CH2CHCH(ads) → CHCHCH(ads) + H(ads) on RhAl(110) with mixed Al/Rh termination | harmonic transition-state theory on rev-vdW-DF2 (remark: this method missed its lab check on barriers) | base-10 logarithm of the forward reaction rate constant in s⁻¹ at 200 °C: 8.2 | base-10 logarithm of the forward reaction rate constant in s⁻¹ at 300 °C: 9.1 | base-10 logarithm of the forward reaction rate constant in s⁻¹ at 400 °C: 9.7 | log₁₀(k_−1/s⁻¹), reverse step, per site with θ = 1 for each reacting adsorbate, T = 300 °C: 8.7
Al atom dissolved interstitially in amorphous ZrSiO4, charge +1, mean over cells | r2SCAN (remark: a learned potential made the glass; charge or spin leaves the guest in some cells) | Bader charge of Al at the migration saddle point: 1.84 e | total spin magnetic moment at the top of the migration barrier: 0 μB | nearest-neighbor distance of Al at the transition state of migration: 1.96 Å | E_strain of the glass (transition state of migration): 5.33 eV
gas-phase protolysis Cu(Me-amd) + HCOOH → Cu(HCOO) + HMe-amd, HMe-amd: N,N'-dimethylacetamidine, Me-amd: N,N'-dimethylacetamidinate | r2SCAN-D4//ωB97X-D3(BJ) (remark: the same calculation in ωB97M-V missed its lab check on transition metals' reaction enthalpies) | 298 K reaction enthalpy: -25.9 kJ/mol
a 4-layer stack of WS2 in AbA CaC AbA BcB stacking, sites lettered from the bottom, anions in capitals | HSE06-D3(BJ) on r2SCAN+rVV10 geometries (remark: not checked against measurements) | change in electrostatic potential from the bottom vacuum to the top vacuum: -49.3 mV | out-of-plane 2D polarization (positive upward): -0.437 pC/m
Si0.5Ge0.5(100)(2×1) with one H per dimer atom, etch step (*Ge)Ge(OH)3 + H2O(g) → *GeH + Ge(OH)4(g) (H2O breaking the last Ge-Ge back bond; once the site has reacted with 2 H2O), 1.22 nm² cell | ωB97M-V//r2SCAN+rVV10 (remark: r2SCAN+rVV10 missed its lab check on barriers; one random arrangement of the alloy) | forward activation barrier starting from the adsorbed reactant: 1.86 eV | ΔE_TS (relative to the separated reactants): 1.42 eV | energy barrier of the back reaction from the adsorbed products: 1.71 eV
Cl-doped amorphous Ga-Zn-O (one Cl_O, Ga:Zn = 5:1), at an O site originally bonded to Ga at 1.90 Å, Ga at 1.92 Å, Zn at 2.01 Å, Zn at 2.12 Å, Fermi level at the conduction band minimum, against ½Cl2 and ½O2 | DD-PBE0 (remark: a learned potential made the glass; not checked against measurements; one site in one model) | defect formation energy E^f[X^q] for q = +1: 3.94 eV | defect formation energy E^f[X^q] for q = -1: 3.16 eV
Si(111), with one H on each top Si atom, etch step (*Si)SiH2F + HCl(g) → *SiH + SiH2ClF(g) (HCl breaking the last Si-Si back bond), 1.15 nm² cell | r2SCAN+rVV10 (remark: this method missed its lab check on barriers) | forward activation barrier starting from the adsorbed reactant: 1.20 eV | ΔE_TS (relative to the separated reactants): 0.99 eV | energy barrier of the back reaction from the adsorbed products: 1.99 eV
Ru(Me-amd)(CO) adsorbed on Ru(0001) precovered with 9.8 O per nm², 1.02 nm² cell, Me-amd: N,N'-dimethylacetamidinate | rev-vdW-DF2 (remark: this method missed its lab check on clean surfaces; it binds differently on the clean surface) | ΔE_ads relative to the clean surface (positive = weaker adsorption): 1.49 eV
InGaZnO4 in the amorphous state, O atom (bonded to 3 In and 1 Zn; 2.70 Å from the defect) at an O vacancy holding one H (charge -1; as H on metal; the missing O was bonded to 1 In and 3 Zn; nearest metals In at 1.4 Å, Zn at 2.2 Å, Zn at 2.4 Å, Zn at 3.0 Å and In at 3.2 Å) | HSE06 on r2SCAN geometries (remark: such values missed their lab check; a learned potential made the glass; metals trap two of the electrons, and in HSE06 such forms are almost never as stable as charge +1; includes a lasting rearrangement of the glass) | ¹⁷O quadrupolar coupling constant C_Q: 2.90 MHz
Ni2Al3 (P-3m1), randomly placed Ni vacancies, 6.0 per 100 lattice sites, or 15% of the Ni sites, atoms at rest, averaged over directions | r2SCAN + Kubo-Greenwood on PBEsol geometries (remark: not checked against measurements) | residual electrical resistivity: 36.4 μΩ-cm | specific residual resistivity of the defects ρ_0/c: 6.1 μΩ cm per % of sites
α-cristobalite SiO2(101) with 4.9 Si-H per nm², reaction Si-H* + BuSH → Si-SBu* + H2 (BuSH = butanethiol), 1.63 nm² cell | ωB97M-V//r2SCAN+rVV10 (remark: not checked against measurements) | adsorbed-product state energy with respect to the isolated reactants: -0.78 eV | reaction energy to the fully separated products, referenced to the separated reactants: -0.75 eV | energy of desorption of the volatile product: 0.03 eV
amorphous In-Ga oxide (In:Ga = 1:1), O atom (neighbours Ga at 1.91 Å (which has 4 O), In at 2.05 Å (4 O), In at 2.19 Å (5 O); 3.4 Å from the defect) at an O vacancy holding one H (charge 0; as H on metal; the missing O was bonded to 3 In and 1 Ga; nearest metals In at 1.6 Å, Ga at 2.2 Å, In at 2.3 Å, In at 3.3 Å and Ga at 3.6 Å) | r2SCAN (remark: not checked against measurements; a learned potential made the glass; this form is never the stable one in HSE06) | Fermi contact coupling A_iso of ¹⁷O: -37.1 MHz | principal ¹⁷O hyperfine coupling constant of smallest magnitude: -25.3 MHz | oxygen-17 principal hyperfine parameter A of intermediate magnitude: -25.6 MHz | largest-magnitude principal value of the ¹⁷O hyperfine tensor: -60.6 MHz
Cu atom dissolved interstitially in amorphous Ta2N, relaxed from the largest voids, mean over sites | r2SCAN (remark: a learned potential made the glass) | q_Bader(Cu) at the energy minimum: -0.72 e | Bader atomic volume of Cu in the relaxed resting position: 14.7 Å^3 | Cu magnetic moment at the energy minimum: 0.0 μB | nearest-neighbor distance of Cu in the relaxed structure: 2.27 Å
process HF + SiF3(SnH3) → SiF4 + SnH4 in the aqueous phase, undissociated molecules at 1 mol/L in pure water, no explicit solvent | LC-ωPBE-D3(BJ)/SMD//B3LYP-D4 (remark: checked against only a few measurements; the continuum hydrates HF too weakly) | free energy of reaction ΔG_r (T = 25 °C): -97.9 kJ/mol
amorphous In-Ga-Zn oxide (In:Ga:Zn = 5:1:3), O atom (bonded to 1 In and 3 Zn; 3.41 Å from the defect) at an O vacancy (charge 0; the missing O was bonded to 1 Ga and 2 Zn; nearest metals Ga at 1.6 Å, Zn at 1.7 Å, Zn at 1.7 Å, Zn at 3.0 Å and Zn at 3.2 Å) | r2SCAN (remark: such values missed their lab check; a learned potential made the glass) | ¹⁷O quadrupolar coupling constant C_Q: -4.68 MHz | EFG asymmetry parameter η: 0.78
an O vacancy near the interface of Al2O3 on Al0.25Ga0.75N(0001), 0.8 Å into the amorphous Al2O3 from interface 1, the Ga face, (0001), of Al0.25Ga0.75N against Al2O3, total charge 0, reaction: the O vacancy + H2 → 2 H on its cations | r2SCAN (remark: one path at one site in one model; an end point may not be fully relaxed; more than one step, with one saddle converged; the path dips below its end; the products have a lower arrangement; only H's modes are counted; not checked against measurements) | change in forward barrier height due to zero-point energy, for hydrogen: -0.133 eV | ΔE_ZPE‡ (forward, D): -0.094 eV | zero-point energy correction to the reverse barrier for hydrogen: -0.135 eV | zero-point correction to the reverse barrier with deuterium: -0.095 eV | ZPE correction to the reaction energy (H): 0.002 eV | ZPE correction to the reaction energy (D): 0.002 eV
cleavage of the Si–Si bond in the Si cluster model Si(SiH3)2(OH)-SiH3 by HF in water, 1 further explicit water, etchant at 1 mol/L, associative path | DLPNO-CCSD(T)/CBS//B3LYP-D4 plus ωB97M-V/SMD solvation (remark: this method missed its lab check; a lower path may exist) | Gibbs energy of activation at 25 °C taken as the largest increase from the reactants or any preceding minimum: 151.2 kJ/mol | decadic logarithm of the Eyring–Polanyi rate per bond in s⁻¹ at 25 °C with etchant at 1 mol dm⁻³: -13.7
hydroxylated monoclinic HfO2(-111) surface with terminal and bridging OH densities of 2.3 and 2.3 nm⁻², respectively, reaction O-Hf(C5H5)(NMe2)2* + O3 → O-Hf(C5H5)(NMe2)(NMeCH2-OOOH)* (oxidant's insertion; following O-H* + HfCp(NMe2)3 → O-Hf(C5H5)(NMe2)2* + HNMe2; the grafted Hf is bonded to two O of the surface), 1.31 nm² cell | transition-state theory on rev-vdW-DF2//r2SCAN+rVV10 (remark: not checked against measurements; a barrierless path may exist; a higher saddle may lie on the way; its electronic state is in doubt; one determinant describes ozone poorly) | log₁₀ of the rate of crossing the barrier from the gas, per free site, in s⁻¹, at p = 1 Torr and T = 200 °C: 3.8 | log₁₀ of the rate of crossing the barrier from the gas, per free site, in s⁻¹, at p = 1 Torr and T = 300 °C: 3.6 | log₁₀ of the rate of crossing the barrier from the gas, per free site, in s⁻¹, at p = 1 Torr and T = 400 °C: 3.5
gas-phase electron-impact dissociative ionization NbO + e⁻ → O⁺ + Nb + 2e⁻ | CCSD(T)//ωB97X-D3(BJ) (remark: not checked against measurements; some of this molecule's thresholds have a large triples correction) | thermodynamic threshold (T = 0 K): 21.25 eV
regular Zn-O bond near the a-SiO2/a-InGaZnO4 interface, 0.6 Å into the amorphous SiO2 from interface 1, total charge 0, reaction: among the atoms of Zn-O + NH3, a step that breaks In-O, In-O, Zn-O, Zn-O, Zn-O, Si-N and N-H and forms In-O, Zn-N, Zn-O, Zn-N and O-H | r2SCAN + harmonic transition-state theory (remark: one path at one site in one model; a more direct path may be much lower; may include a change elsewhere in the stack; only H's modes are counted; no tunnelling; not checked against measurements) | KIE (k_H/k_D) of the forward reaction at 125 °C: 1.9 | KIE (k_H/k_D) of the forward reaction at 400 °C: 1.6 | deuterium kinetic isotope effect (k_H/k_D) for the backward reaction at 125 °C: 1.5 | deuterium kinetic isotope effect (k_H/k_D) for the backward reaction at 400 °C: 1.4
BCl3 adsorbed on fluorinated wurtzite ZnO(10-10), with 11.9 F per nm², coverage 0.75 per nm², intact | RPBE-D3//r2SCAN+rVV10 (remark: not checked against measurements; the surface is metastable, as it has a lower form; at best metastable, as a reacted form is lower in r2SCAN+rVV10; a bond of the surface opens) | binding energy to the surface (negative if bound): -0.58 eV
amorphous Si3N4 surface with 4.3 NH2 and 4.3 NH groups per nm², as against an amorphous SiO2 surface with 4.1 OH groups per nm², initial uptake of MoCl5 after the inhibitor acetylacetone (enol) (100 Pa; a layer with a one-molecule gap in each cell wherever it stays), precursor at 10 Pa | transition-state theory on optB88-vdW//r2SCAN+rVV10 (no better than guessing on published processes) (remark: r2SCAN+rVV10 missed its lab check on sticking probabilities; first steps on ideal surfaces, not a film's selectivity; one patch of a glass that a learned potential made; the limits are for a further step that takes 1 s or no time; the slab has a lower form; this approach missed its lab check on selectivity; uptake on Si3N4 may be too high; uptake on SiO2 may be too low) | log₁₀ of uptake rate on Si3N4 over SiO2 (lower limit, 250 °C): -7.6 | upper bound on log10(r_Si3N4/r_SiO2) at 250 °C: 0.0
Br-transfer step from adsorbed Al(CH3)2Br to the Mo(111) surface, Al(CH3)2Br* → Al(CH3)2* + Br* | rev-vdW-DF2 (remark: this method missed its lab check) | forward activation barrier from the adsorbed reactant: 0.19 eV | TS energy vs. gas-phase reactant: -3.18 eV
aluminum-doped Hf0.5Zr0.5O2 in the polar Pca2_1 phase, Al on 6.25% of cation sites with compensating V_O on 1.56% of O sites, (001) film at 0% biaxial strain, one quasi-random Hf15Zr15Al2O63 cell | PBEsol (remark: not checked against measurements) | average low-frequency dielectric constant at constant strain: 26.8 | static dielectric constant perpendicular to the film plane at constant strain: 31.4 | one third of the trace of the optical dielectric tensor: 5.21 | ε_a at fixed strain (static, long axis): 21.7 | static dielectric constant along b at fixed strain: 27.2 | ε_33^S (static, polar axis c): 31.4